Hf3Ir5B2 [P4/mbm]
functional: r2SCAN+SOC
remark: The undoped crystal's own electrons and holes change the coefficient by 10 μV/K or more up to 10²¹ per cm³ at 300 K, up to 10²¹ at 600 K and up to 10²¹ at 900 K, and the second set's often at heavier doping and lower temperature too. Those values, of which some even have their sign reversed, hang on the overlap, and on giving electrons and holes the same relaxation time. r2SCAN can close a real gap. HSE06 gives these bands no gap
thermopower S (undoped, T = 300 K): -1 uV/K

Zr8Co2IrCu [C222]
functional: r²SCAN
asymptotic Curie temperature: 109 K
magnon stiffness: 2410 meV Å²
exchange stiffness A: 1.5 pJ/m

Sr2Mg12Zn7 [P-6], neutral Sr vacancy defect, lattice site 1a (0 0 0), μ_Sr at the Sr-rich limit
functional: r²SCAN
unrelaxed E_form: 2.97 eV

delafossite CuGaO2 [R-3m], neutral Ga vacancy defect, Ga-rich
functional: r²SCAN
remark: ends as Cu on Ga's site, 4.5 Å from a vacancy of Cu
E_form: 4.3 eV

Zn2InGaO5 [P63/mmc], negative charge carriers (e⁻)
functional: r2SCAN+SOC
S (300 K, doping 1e+20 cm⁻³): -33 uV/K

monoclinic BiS2(110) on rhombohedral MoS2(0001)
functional: r2SCAN+rVV10 with HSE06 band edges
remark: this method missed its lab check
barrier height for electrons going from MoS2 to BiS2: 0.19 eV

tetragonal BaO2 [I4/mmm], C atom occupying an O lattice site
functional: r2SCAN with HSE06 band edges
acceptor level (0/−) below E_c: 0.08 eV

La3Au3Bi4 [I-43d], O atom occupying a Bi lattice site
functional: HSE06
donor level (+/0) above E_v: 0.37 eV
donor level (+/0) below E_c: 0.40 eV
acceptor level (0/−) above E_v: 0.51 eV
acceptor level (0/−) below E_c: 0.27 eV
double acceptor level (−/2−) above E_v: 0.62 eV
double acceptor level (−/2−) below E_c: 0.16 eV

berthierite (FeSb2S4)
functional: r²SCAN
vibrational free energy at 50 K: 32 meV/atom
vibrational free energy at 100 K: 28 meV/atom
vibrational free energy at 200 K: 8 meV/atom
vibrational free energy at 298 K: -22 meV/atom
vibrational free energy at 600 K: -157 meV/atom
vibrational free energy at 1000 K: -396 meV/atom

Mg2IrZn [Pmmn], Ir-193 Mossbauer data
functional: r²SCAN
Mössbauer quadrupole splitting of iridium: 0.90 mm/s
electric field gradient (EFG) V_zz at iridium nuclei: 5.12 ×10²¹ V/m²
η_Q(Ir): 0.94

trigonal Co2AlSi2(0001)/α-NaFeO2-type KBiS2(11-20) interface
functional: r2SCAN+rVV10 with HSE06 band edges
remark: this method failed a lab check: a barrier's change between two metals on one substrate
electron injection barrier: 0.18 eV

CdCoTeO6 [P-31c]
functional: HSE06
theoretical lowest direct bandgap: 2.75 eV
theoretical band gap in the presence of spin-orbit coupling: 2.70 eV

K2NaNp2O7 [Cmc21]
functional: r²SCAN
Np–O nearest-neighbor distance: 1.92 Å
Na–O nearest-neighbor distance: 2.65 Å
K–O nearest-neighbor distance: 2.66 Å

Bi7Ta3O18 [C2/m], negative charge carriers (e⁻)
functional: HSE06
(PF/τ)_max (300 K): 5.2 ×10¹⁰ W/(m K² s)
(PF/τ)_max (600 K): 12 ×10¹⁰ W/(m K² s)
(PF/τ)_max (900 K): 16 ×10¹⁰ W/(m K² s)

Cs2NaPa3S8 [R3m]
functional: HSE06
theoretical lowest direct bandgap: 0.28 eV

CaIrVO6 [C2/c]
functional: r²SCAN
electric field gradient (EFG) V_zz at iridium nuclei: -12.5 ×10²¹ V/m²
η_Q(Ir): 0.58

KSc2F7 [Cmmm], Hf atom occupying a Sc lattice site, growth conditions giving the lowest defect formation energy
functional: r2SCAN with HSE06 band edges
remark: further charges may be stable
E_f(q = +1, E_F = E_VBM): -6.56 eV
E_f(q = 0, E_F = E_VBM): 0.26 eV
E_f(q = -1, E_F = E_VBM): 8.95 eV

Fe3Ni4Rh [Pmma]
functional: r2SCAN+SOC
MCA constant: 0.38 MJ/m³
MCA energy: 0.031 meV per magnetic atom
magnetocrystalline anisotropy field μ₀H_A: 0.60 T
magnetic hardness parameter κ: 0.44
theoretical limit of the magnetic energy product (BH)_max: 473 kJ/m³

chalcopyrite CdSiSb2, antisite Cd on the Sb sublattice
functional: DD-RSH-CAM
donor level (+/0) above E_v: 0.43 eV
donor level (+/0) below E_c: 0.52 eV
acceptor level (0/−) above E_v: 0.47 eV
acceptor level (0/−) below E_c: 0.47 eV

SrCa5 [Cm]
functional: r²SCAN
net magnetic moment μ: 0.0 μ_B/atom

YAuZn4 [P-6m2], Au-197 Mossbauer data
functional: r²SCAN
Mössbauer quadrupole splitting of gold: -1.53 mm/s
electric field gradient (EFG) V_zz at gold nuclei: -14.4 ×10²¹ V/m²
η_Q(Au): 0.00

ZrRhPtGa [I-4m2]
functional: r²SCAN
electric field gradient (EFG) V_zz at platinum nuclei: -3.74 ×10²¹ V/m²
η_Q(Pt): 0.00

Ni2NbSn [Fm-3m]
functional: LAK
ΔE_f: -0.1 eV per atom

PdAuSn2 [P-3m1]
functional: r²SCAN
electric field gradient (EFG) V_zz at gold nuclei: -18.0 ×10²¹ V/m²
η_Q(Au): 0.00